PET-OMat-S (machine-learned potential) gives a neutral Ar interstitial in MnNiSe2 in P-3m1 (36-atom cell, from the pure elements) a formation energy of 4.89 eV.
PBEsol predicts that a neutral Rh vacancy (14-fold site) in TaRh2 in P63/mmc (36-atom cell) has a density of states within about 0.4 eV of the Fermi level of 0.670 states/eV per atom.
r2SCAN+rVV10 predicts that ZnNiPtTi(100) in I-4m2 (5.7 Å film) has a surface energy of 2.46 J/m².
HSE06 predicts that Ni5Ge(110) in Cmme (4.0 Å film) has a calculated band gap of 0.00 eV.